DFT results

Compound, Space group, Theory, Remark, ΔHf [eV atom⁻¹]
La5CSe4, I4, AM05, doubtful: it includes the strain energy of another functional's geometry, -1.58
cubic bismuth stannate, -, r2SCAN meta-GGA, -, -1.65
YAlTa2O8, P2, SevenNet-0 (machine-learned potential), -, -3.06
CdAg4As2, R-3m, DFT (PBEsol), -, 0.09
Ir3Pd5, C2/c, r2SCAN meta-GGA, -, 0.16
Fe3Ir4, I4/mmm, SOGGA, doubtful: it includes the strain energy of another functional's geometry, 0.01
Ca2Zr2N5, P4/mmm, r2SCAN meta-GGA, -, -0.97
SrPtCl6, R-3m, r2SCAN+D3(BJ), -, -1.47
Ti2Pd5Cu, I4/mmm, DFT (PBEsol), -, -0.54
TiPt2Al5, P2/m, r2SCAN+rVV10, -, -0.56
Pt3AuSi6, R-3m, MACE-MPA-0 (machine-learned potential), -, -0.35
NbTiMoTe6, P3m1, rev-vdW-DF2, -, -0.39
K2InBiBr6, R3, MACE-MPA-0 (machine-learned potential), -, -1.32
ordered Hg0.4Cd0.6Te, R3m, HSE06 hybrid DFT, -, -0.46
YV2Co2, I4/mmm, RPA@r2SCAN, doubtful: it includes the strain energy of another functional's geometry, -0.09
Zn2NF, I41/amd, r2SCAN meta-GGA, -, -0.96